Computed values

Calculations on a cesium vacancy in orthorhombic CsLiHgS$_{2}$ (#67) with r2SCAN+rVV10 with HSE06 band edges (remark: further charges may be stable) yield a ZPL energy for electron capture by the 0 charge state of 2.74 eV, a Franck-Condon shift d$_{FC}$ for capture of an electron by a center of charge 0 of 0.95 eV, a ⟨ħω⟩ (e⁻ capture, initial q = 0) of 26 meV, a lower bound on the HR factor for electron capture at charge 0 of 36.5, a classical nonradiative multiphonon (NMP) barrier for electron capture in charge state 0 of 0.84 eV and a PL band maximum ħω_max for radiative capture of a CBM electron in charge state 0 of 1.79 eV.
Calculations on N on Te's site in Ag2HgSnTe2S2 (C2) (in the growth that favours it most) with r2SCAN+rVV10 with HSE06 band edges yield a defect formation energy at the valence band maximum (q = +1) of 4.09 eV, a defect formation energy at the valence band maximum (q = 0) of 3.84 eV and a defect formation energy at the valence band maximum (q = -1) of 3.94 eV.
With r2SCAN with HSE06 band edges, we obtain for an oxygen vacancy in monoclinic Bi$_{10}$O$_{12}$(SeO$_{4}$)$_{3}$ (#5) (Wyckoff position 4c at (0.22, 0.28, 0.31), chemical potentials set by the host's decomposition phases) a defect formation energy at the valence band maximum (q = +2) of -2.26 eV.
With HSE06, we obtain for S on P's site next to S on P's site in zinc-blende InP (F-43m) (remark: shallow levels aren't counted) an equilibrium charge state over the whole gap of 2 e.